hybrid DFT (HSE06) predicts that bismuth replacing hafnium in monoclinic HfO2 [P21/c] (minimum-energy configuration at every charge state) (remark: not checked against measurements) has an algebraically smallest eigenvalue of P_ij, the elastic dipole tensor, in the -1 charge state with E_F at the valence-band edge (positive if the crystal expands) of 12.7 eV, an elastic dipole tensor, middle principal component, q = -1, E_F at VBM, positive if the defect expands the lattice of 15.9 eV and a most positive principal value of the elastic dipole tensor for charge state -1, Fermi level pinned at the VBM (positive for an expansive defect) of 19.9 eV. hybrid DFT (HSE06) predicts that interstitial manganese in monoclinic Ga2O3 (minimum-energy geometry along the jump path) (remark: a rival form or path lies close; the supercell may bias an open shell's anisotropy; not checked against measurements) has an algebraically smallest eigenvalue of P_ij, the elastic dipole tensor, in the +3 charge state with E_F at the valence-band edge (positive if the crystal expands) of 15.7 eV, an elastic dipole tensor, middle principal component, q = +3, E_F at VBM, positive if the defect expands the lattice of 18.9 eV and a most positive principal value of the elastic dipole tensor for charge state +3, Fermi level pinned at the VBM (positive for an expansive defect) of 22.3 eV. DFT (r2SCAN) predicts that Pd on Co's site next to a vacancy of Co in fluorite-type CoSi2 [Fm-3m] (in the lowest form on its migration path) (remark: not checked against measurements) has a lowest eigenvalue of the elastic dipole tensor (positive for lattice expansion) of 3.6 eV, an intermediate eigenvalue of the elastic dipole tensor (positive for lattice expansion) of 5.0 eV and a maximum eigenvalue of the elastic dipole tensor P_ij (positive = expansive) of 5.4 eV. DFT (r2SCAN) predicts that nitrogen replacing oxygen in rhombohedral AlLaO3 (minimum-energy configuration at every charge state) (remark: rough, as the host's stress is far from linear; not checked against measurements) has an algebraically smallest eigenvalue of P_ij, the elastic dipole tensor, in the +3 charge state with E_F at the valence-band edge (positive if the crystal expands) of 10.7 eV, an elastic dipole tensor, middle principal component, q = +3, E_F at VBM, positive if the defect expands the lattice of 11.4 eV and a most positive principal value of the elastic dipole tensor for charge state +3, Fermi level pinned at the VBM (positive for an expansive defect) of 29.6 eV. hybrid DFT (HSE06) gives interstitial gold in hexagonal GaN (minimum-energy configuration at every charge state) (remark: not checked against measurements) an algebraically smallest eigenvalue of P_ij, the elastic dipole tensor, in the +1 charge state with E_F at the valence-band edge (positive if the crystal expands) of 23.1 eV, an elastic dipole tensor, middle principal component, q = +1, E_F at VBM, positive if the defect expands the lattice of 26.7 eV and a most positive principal value of the elastic dipole tensor for charge state +1, Fermi level pinned at the VBM (positive for an expansive defect) of 36.6 eV. hybrid DFT (HSE06) predicts that N on Si's site in β-Si3N4 [P63/m] (in its lowest form at each charge) (remark: not checked against measurements) has an algebraically smallest eigenvalue of P_ij, the elastic dipole tensor, in the +1 charge state with E_F at the valence-band edge (positive if the crystal expands) of -19.5 eV, an elastic dipole tensor, middle principal component, q = +1, E_F at VBM, positive if the defect expands the lattice of -19.3 eV and a most positive principal value of the elastic dipole tensor for charge state +1, Fermi level pinned at the VBM (positive for an expansive defect) of -16.1 eV. DFT (r2SCAN) predicts that ruthenium replacing silicon in 4H-SiC [P63mc] (minimum-energy configuration at every charge state) (remark: not checked against measurements) has an algebraically smallest eigenvalue of P_ij, the elastic dipole tensor, in the +1 charge state with E_F at the valence-band edge (positive if the crystal expands) of 3.7 eV, an elastic dipole tensor, middle principal component, q = +1, E_F at VBM, positive if the defect expands the lattice of 8.0 eV and a most positive principal value of the elastic dipole tensor for charge state +1, Fermi level pinned at the VBM (positive for an expansive defect) of 8.0 eV. DFT (r2SCAN) predicts that zinc replacing aluminum in 2H-AlN (minimum-energy configuration at every charge state) (remark: not checked against measurements) has an algebraically smallest eigenvalue of P_ij, the elastic dipole tensor, in the +1 charge state with E_F at the valence-band edge (positive if the crystal expands) of -0.1 eV, an elastic dipole tensor, middle principal component, q = +1, E_F at VBM, positive if the defect expands the lattice of 5.7 eV and a most positive principal value of the elastic dipole tensor for charge state +1, Fermi level pinned at the VBM (positive for an expansive defect) of 8.2 eV.